First-principles data

We ran r²SCAN+rVV10 on r²SCAN geometries on the recoil ejection of O from the surface of bare IrO2(110) surface (T = 0 K, cell area A = 1.20 nm², outward recoil ⊥ surface, outermost O bound to 2 substrate Ir atoms) (remark: not checked against measurements; r2SCAN probably overstates the slab's magnetism) and found that its frozen-atom removal energy (to take neutral O far away with every atom frozen) is 5.71 eV. When H2O* dissociation to OH* + H* over Si-terminated HfSi(210) (lattice constants b < c < a) is calculated with rev-vdW-DF2, the O-H distance in the transition state (breaking bond) is 1.37 Å, the magnitude of the transition state's imaginary frequency (rigid slab) is 1119 cm-1, the net Bader charge on the adsorbate in the transition state is -0.53 e and the zero-point correction to the forward barrier is -0.19 eV. When polar orthorhombic (Pca21) Hf0.5Zr0.5O2 with Gd on 12.5% of the cation sites and compensating vacancies on 3.12% of the O sites (coherent with the (111) plane of the polar phase at -2% biaxial strain, in its own most stable orientation, one SQS supercell (Hf14Zr14Gd4O62)) is calculated with DFT-PBEsol (remark: not checked against measurements), the energy relative to the polar Pca21 film is -0.2 meV per formula unit. When the SiH3OC(CH3)(CHC(CH3)(O)) surface species on Ir(100) is calculated with r²SCAN+rVV10//rev-vdW-DF2 (remark: the same calculation in rev-vdW-DF2 missed its lab check; a lower, chelated state may have been missed), the adsorption energy (negative if bound) is -2.53 eV and the formation energy (against CH4(g), H2O(g), SiH4(g) and H2(g)) is 3.30 eV. When SiH4 adsorbed on Si-terminated C54-TiSi2(111) precovered with 3.9 (Cp) per nm² (1.82 nm² cell) is calculated with rev-vdW-DF2 (remark: this method missed its lab check on clean surfaces; the layer has a lower arrangement that the search missed), the adsorption energy (negative if bound) is -0.27 eV. When an O atom (bonded to 3 In and 1 Ga; 2.99 Å from the defect) at interstitial H (charge -1; as a hydroxyl; nearest metals Zn at 2.6 Å, In at 2.7 Å, Ga at 2.8 Å, In at 2.9 Å and In at 2.9 Å) in non-crystalline In–Ga–Zn oxide with [In]:[Ga]:[Zn] = 5:1:6 is calculated with HSE06 on r²SCAN geometries (remark: such values missed their lab check; a learned potential made the glass; it may ionize in a larger cell; metals trap two of the electrons, and in HSE06 such forms are almost never as stable as charge +1), the quadrupole coupling C_Q of ¹⁷O is -1.88 MHz. We ran RPBE at r²SCAN's lattice on La on Zr's site next to interstitial H in ZrSiO4 (I41/amd) (charge 0, C1 symmetry, local vibrational mode: the highest of 4, mainly a stretch of O-H) (remark: rough, as the stretch pulls hard on its neighbours) and found that its harmonic wavenumber (96-site cell, one k-point) is 2956 cm-1. When the protolytic elimination of HCl from TaCl4I + HI to form TaCl3I2 in the gas phase is calculated with transition-state theory with Eckart tunneling on r²SCAN-D4//ωB97X-D3(BJ) (remark: the same calculation in ωB97M-V missed its lab check on rates), the log10 of the rate constant in cm³ molecule⁻¹ s⁻¹ (100 °C, high-pressure limit) is -16.6, the log10 of the rate constant in cm³ molecule⁻¹ s⁻¹ (200 °C, high-pressure limit) is -16.0, the log10 of the rate constant in cm³ molecule⁻¹ s⁻¹ (300 °C, high-pressure limit) is -15.5 and the log10 of the rate constant in cm³ molecule⁻¹ s⁻¹ (400 °C, high-pressure limit) is -15.2. We ran DD-PBE0 on F on O's site in amorphous In-Ga oxide (In:Ga = 3:1) (at an O site originally bonded to Ga at 2.01 Å, In at 2.07 Å, In at 2.08 Å, In at 2.28 Å) (remark: a learned potential made the glass; not checked against measurements; one site in one model) and found that its Fermi level, counted upwards from the conduction band minimum, at which the ion takes two electrons and parts into a neutral O vacancy and a distant ion (charge +1) is 0.31 eV. When a C atom (in C5HF6O2; bonded to 3 F and C; one of 2 alike) of reacted hexafluoroacetylacetone (enol) (split into C5HF6O2 (on Zn) and H (on O)) on wurtzite ZnO(10-10) face after fluorination to 11.9 F atoms per nm² (adsorbate coverage of 0.75 per nm²) is calculated with r²SCAN on r²SCAN+rVV10 geometries (remark: the surface is metastable, as it has a lower form; other products may be lower), the Bader charge of C (ground state) is 1.87 e, the Bader charge of C (with the core hole, counting its charge) is 0.91 e, the adsorbate's gain of Bader electrons with the core hole (which overstates the charge transfer) is 0.12 and the range of the initial-state C 1s shifts over the like atoms (highest less lowest) is 0.06 eV. We ran r²SCAN+rVV10 on Hf(NMe2)4 adsorbed on bare diamond(100), with symmetric dimers (2×1) (molecular adsorption, coverage 0.99 nm⁻²) (remark: partly dissociated, with a bond stretched by over 18%; at best metastable, as a reacted form is lower in r2SCAN+rVV10) and found that its net Bader charge on the adsorbate is 0.43 e and its vacuum level shift on adsorption is -1.22 eV. When the etch step *W + *I → WI(g) (the W is an adatom, and takes I from the terrace) on W(110) with a terrace I density of 0.9 per nm² (1.13 nm² surface cell) is calculated with r²SCAN+rVV10 (remark: the saddle may be that of another motion), the zero-point correction to the activation barrier is -0.01 eV. When near-interface V_N in a SiO2/Si3N4 stack (depth in a-Si3N4 = 0.7 Å, relative to interface 1) is calculated with HISS (remark: one site in one model; the defect moves or rebonds away from this site; the same calculation in HSE06 missed its lab check), the transition level above valence band of amorphous Si3N4 (+1/-1) is 3.76 eV. We ran ωB97M-V/SMD//B3LYP-D4 on the aqueous cleavage of the Si-C bond of SiF3-CH2NH2 (a cluster model of a low-k film, as made or after a plasma) by water (3 further explicit waters, in pure water, associative path) (remark: this method missed its lab check) and found that its Gibbs energy of the reactant complex relative to the separated reactants (25 °C) is 20.1 kJ/mol, its Gibbs energy of the first transition state relative to the separated reactants (Si-O forms and H transfer, 25 °C) is 28.3 kJ/mol, its Gibbs energy of the first intermediate relative to the separated reactants (adduct, 25 °C) is -56.0 kJ/mol, its Gibbs energy of the second transition state relative to the separated reactants (Si-O forms, 25 °C) is -22.1 kJ/mol, its Gibbs energy of the second intermediate relative to the separated reactants (adduct, 25 °C) is -22.4 kJ/mol and its Gibbs energy of the third transition state relative to the separated reactants (Si-C breaks and H transfer, 25 °C) is 78.2 kJ/mol. We ran DFT (r2SCAN) on Mg/Mo co-substituted Pca2₁ HfO2 (Mg on 3.12% of cation sites, Mo on 3.12% of cation sites) (fully relaxed (zero stress), one Hf30MgMoO64 SQS realization, single ferroelectric domain, Voigt axes 1 ∥ long lattice vector and 3 ∥ P counted from fluorite) (remark: not checked against measurements) and found that its elastic constant C44 is 91 GPa, its elastic constant C55 is 84 GPa and its elastic constant C66 is 126 GPa. We ran optB86b-vdW on r²SCAN geometries on zirconium diffusing by the vacancy mechanism in OsAl (Pm-3m) (starting from Zr_Os + V_Os, lowest-energy pair with Zr moved to the Al site) (remark: not checked against measurements; the host rearranges differently round the pair and the lone vacancy) and found that its solute-vacancy binding energy (positive if they attract) is 0.44 eV. When the gas-phase ligand exchange PtCl2(CO)2 + Al(N(CH3)2)3 → Pt(N(CH3)2)Cl(CO)2 + Al(N(CH3)2)2Cl is calculated with collision-limit rate theory on ωB97M-V//ωB97X-D3(BJ) (remark: not checked against measurements; no saddle was found, and the real rate may be far lower; one step's saddle wasn't found in DFT; the pair may be trapped as a complex), the log10 of an upper bound on the reaction probability per collision (100 °C, high-pressure limit) is -0.1, the log10 of an upper bound on the reaction probability per collision (200 °C, high-pressure limit) is -0.1, the log10 of an upper bound on the reaction probability per collision (300 °C, high-pressure limit) is -0.1 and the log10 of an upper bound on the reaction probability per collision (400 °C, high-pressure limit) is -0.1. When an O atom (bonded to 2 Ga and 1 Zn at 1.81 to 2.00 Å) (the lower in coupling of 2 such) in amorphous Ga-Zn oxide (Ga:Zn = 5:1) (defect-free, quenched sample 8) is calculated with DFT (r2SCAN) (remark: such values missed their lab check; a learned potential made the glass), the quadrupole coupling C_Q of ¹⁷O is -2.83 MHz and the field-gradient asymmetry η is 0.86. We ran DFT (r2SCAN) on sulfur solute at the Σ11[1-10](113) symmetrical tilt grain boundary in face-centered cubic gold (Au substitutional site, 1.2 Å off the boundary plane, 1 solute/0.71 nm²) (remark: this method missed its lab check) and found that its segregation energy from a substitutional site in bulk Au (negative if bound) is -0.30 eV. We ran TASK on a single germanium vacancy near the boundary between SiO2 and (110) Si0.75Ge0.25 pseudomorphically strained to silicon (2.6 Å into the Si0.75Ge0.25 from interface 2, site bonded to 4 Si) (remark: one site in one model; includes a wider rearrangement of the stack; the defect moves or rebonds away from this site; not converged with the cell's size; the same calculation in HSE06 missed its lab check) and found that its effective correlation energy U (charge -1) is 0.54 eV. When Ta_i diffusion in divanadium nitride (P-31m) is calculated with DFT (r2SCAN), the Bader charge of Ta (at the transition state) is 0.58 e, the magnetic moment of Ta (at the transition state) is 0 μB, the relaxation volume (at the transition state) is 19.6 Å³, the shortest Ta-N distance (at the transition state) is 2.06 Å and the shortest Ta-V distance (at the transition state) is 2.67 Å. When the reaction Ti* + 4 CH3COOH(g) → Ti vacancy holding 4 H + Ti(CH3COO)4(g) at a top Ti atom (originally bonded to 5 O) on clean anatase TiO2(101) (1.55 nm² surface cell) is calculated with r²SCAN+rVV10 (remark: this method missed its lab check on which materials etch; the last uptake includes an O atom's return to its site), the overall reaction energy per atom removed is -1.22 eV. When an Al atom dissolved interstitially in amorphous La2Hf2O7 (defect charge +3, energetically preferred site of each cell, arithmetic mean over cells) is calculated with DFT (r2SCAN) (remark: a learned potential made the glass), the Bader charge of Al is 2.55 e and the net spin moment is 0.0 μB. When Zr on Zn's site in Zn4SeS3 (P-43m) (an ordered alloy) is calculated with DD-RSH-CAM, the emission width at 300 K (hole capture at charge +1) is 0.37 eV.